DFT results

Pr3SrTe4 (Pm-3m, no. 221) | r2SCAN | E_f -1.75 eV/atom
CuNi3O7 (P-1, no. 2) | r2SCAN | E_f -0.86 eV/atom
Ba2GaPSe2 (Pnma) | r2SCAN | E_f -1.60 eV/atom
KPt2S3 (R-3m, no. 166) | optB86b-vdW | E_f -0.71 eV/atom
Br3Cl3INb3Te (P3m1, no. 156) | r²SCAN+rVV10 | E_f -1.19 eV/atom
BrFSn (Pnma, no. 62) | r2SCAN | E_f -1.62 eV/atom
LaPb4Se6Tl (I41/amd, no. 141) | r²SCAN+rVV10 | E_f -0.97 eV/atom
sphalerite zinc telluride | r2SCAN | E_f -0.57 eV/atom [observed: formation enthalpy -120 kJ/mol (zincblende (B3), 298 K)]